1. Nb4CoSi (space group P4/mcc), (211) surface: r2SCAN E_ad (intact CH4, r2SCAN) -0.37 eV
2. Zr4PTe5(100) (space group C2/m): r2SCAN E_ad (intact CH4, r2SCAN) -0.11 eV
3. LaMgRh(101) (space group Pnma): r2SCAN E_ad (intact CH4, r2SCAN) -0.21 eV
4. Ba9Nb10O30(001) (space group P-1): r2SCAN E_ad (intact CH4, r2SCAN) -0.25 eV
5. Mn2TiO4(001) (space group P4322): r2SCAN E_ad (intact CH4, r2SCAN) -0.11 eV
6. LiNbO3-type PbZnO3(11-20): r2SCAN E_ad (intact CH4, r2SCAN) -0.14 eV
7. GdCuZn2(001) (space group Pnma): r2SCAN E_ad (intact CH4, r2SCAN) -0.23 eV
8. YZnSn(10-14) (space group P63/mmc): r2SCAN E_ad (intact CH4, r2SCAN) -0.27 eV